Task: estimate the transition-state theory on rev-vdW-DF2//r2SCAN+rVV10 result for the reaction MoCl5 → MoCl4* + Cl* at a full inhibitor layer of p-toluidine (bound by toluidine → C7H8N* + ½ H2; 2.0 per nm²) on bare W(110) (1.48 nm² cell, gas at 10 Pa) (remark: not checked against measurements; each molecule is taken to wait as the bound ion; the inhibitors move aside, over an unknown barrier; with estimated vibrations).
Answer: log10 of the reverse rate constant in s⁻¹ (400 °C) 2.1